DFT results

hydroxylated m-HfO₂(001) slab with 7.6 bridge-bonded OH per nm² of surface, C atom (bonded to H and 2 C; one of 5 alike) of intact adsorbed aniline, coverage 0.95 × 10¹⁴ cm⁻² / r2SCAN ΔSCF on r2SCAN+rVV10 geometries (remark: not checked against measurements) / C 1s binding energy shift referenced to the C bonded to H and 2 C in gas-phase C6H5NH2, average of 5 such atoms: -0.05 eV / initial-state part of the C 1s shift (relative to C bonded to H and 2 C in gaseous aniline, a mean over 5 such atoms): 0.94 eV / final-state (screening) part of the C 1s shift (relative to C bonded to H and 2 C in gaseous aniline, a mean over 5 such atoms): -0.99 eV
hydroxyl-covered (0001) face of alpha-Al₂O₃ bearing 15.3 bridged OH groups per square nanometre, C atom (in a molecule with no bond to the surface; bonded to 4 C; C-C 1.51 to 1.54 Å) of intact adsorbed 2,2,6,6-tetramethyl-3,5-heptanedione (enol), coverage 0.73 × 10¹⁴ cm⁻² / PBEsol ΔSCF on r2SCAN+rVV10 geometries (remark: not checked against measurements) / core-level C 1s binding-energy shift (relative to C bonded to 4 C in gaseous Hthd, 1.51, 1.53, 1.54 and 1.54 Å from its heavy neighbours): -0.35 eV